Computed values

Formula; Symmetry; Method; Result
KAgTcBr6; P-31c; r²SCAN+rVV10 shifted to the HSE06 gap; "n∞ 2.08; ε_inf 4.33; n at 589 nm 2.38; long-wavelength Δn 0.081; 589 nm birefringence 0.282; direct absorption onset at α = 1 μm⁻¹ 2.23 eV"
PdF2; P2_1/c, No. 14; hybrid DFT (HSE06); calculated electronic band gap 2.85 eV
Ba2CuAl7; P-4m2; DFT (r2SCAN); "CIELAB lightness 81; CIELAB a* (+ red, − green) 1; yellowness (b*) -1; chroma (C*ab) 2"
Rb3VSe4; I-43m, No. 217; r²SCAN+rVV10 shifted to the HSE06 gap; "n∞ 2.23; ε_inf 4.96; n at 589 nm 2.74; direct absorption onset at α = 1 μm⁻¹ 2.11 eV; calculated absorption threshold measured from the band-gap energy 0.00 eV; direct absorption onset at α = 10 μm⁻¹ 2.44 eV"
Ba6Au3Ge; P2_1/m, No. 11; DFT (r2SCAN); "Js 0.011 T; spin polarisation at the Fermi level -1 %"
AgNiCl2F3; C2/c; hybrid DFT (HSE06); calculated smallest direct gap 1.55 eV
Ti3RhIr2; Cmmm, No. 65; DFT (r2SCAN); "Ti 3d contribution to N(EF) in states per eV per Ti atom 1.35; Rh 4d contribution to N(EF) in states per eV per Rh atom 0.50; Ir 5d contribution to N(EF) in states per eV per Ir atom 0.35"
BaSnOS; Pbcm; r²SCAN+rVV10; "elastic stiffness C44 22.3 GPa; elastic stiffness C55 2.7 GPa; elastic stiffness C66 12.0 GPa"